Computed values

- Y6AlC2Pb in No. 123: revPBE Fermi-level density of states 0.307 states/eV per atom
- WZrS2Te2 in P3m1: rVV10 Fermi-level density of states 0.430 states/eV per atom
- BePbAs2 in No. 160, lattice fixed to that of BeSnAs2: DFT-PBEsol Fermi-level density of states 0.111 states/eV per atom
- Sr2ZrRuO6 in P4/mmm, started as P4mm: DFT-r2SCAN Fermi-level density of states 0.243 states/eV per atom, spin polarization near the Fermi level -90.03 %, maximum spin magnetic moment on a single atom 1.194 μB
- Co2GaAl in No. 123: DFT-PBE Fermi-level density of states 0.518 states/eV per atom, average Fermi velocity 2.564 10⁵ m/s
- Pd2AuAg in C2/m: r2SCAN+SOC Fermi-level density of states 0.533 states/eV per atom, average Fermi velocity 5.278 10⁵ m/s
- InS in No. 194, from an initial WZ structure: PBE+D3(BJ) Fermi-level density of states 0.548 states/eV per atom, average Fermi velocity 5.395 10⁵ m/s, structural energy difference relative to the P63/mmc form 196.4 meV per atom
- ZrVH4 in No. 12, lattice fixed to that of ZrTiH4: DFT-PBE Fermi-level density of states 0.451 states/eV per atom, maximum spin magnetic moment on a single atom 1.087 μB
- TaNbC in No. 156: DFT (LDA) Fermi-level density of states 0.288 states/eV per atom
- Cu5NiSn2 in No. 25: DFT-PBE Fermi-level density of states 0.348 states/eV per atom
- TiTa in Cmmm: DFT-PBEsol Fermi-level density of states 1.734 states/eV per atom, average Fermi velocity 3.696 10⁵ m/s
- Pb2HfNbO6 in No. 123, +1% strain applied along the [001] axis: DFT-PBE Fermi-level density of states 0.393 states/eV per atom